First-principles data

compound, theory, remark, energy at the step's foot relative to the terrace [eV]
"Zn/Rh(100), single adatom at a close-packed step", DFT (PBEsol), -, -0.329
single adatom of Mg at a step of type A (square microfacet) on Ru(0001), RPBE, -, -0.743
individual Mn adatom at the Au(111) B-step with triangular microfacets, RPBE, "the adatom is metastable, as it's lower once it enters or rearranges the surface", -0.529
"W/V(110), single adatom at a close-packed step", DFT (PBEsol), "the adatom is metastable, as it's lower once it enters or rearranges the surface", -1.246
a single Rh adatom at a B step (with a triangular microfacet) of Hf(0001), r²SCAN+rVV10, the slab's magnetism may be an artefact, -0.646
a single Cr adatom at a B step (with a triangular microfacet) of Cu(111), RPBE, -, -0.557
individual Mo adatom at the Re(0001) B-step with triangular microfacets, RPBE, -, -0.645
a single Ir adatom at an A step (with a square microfacet) of Pd(111), DFT (PBEsol), "the adatom is metastable, as it's lower once it enters or rearranges the surface; functionals disagree on its spin", -1.475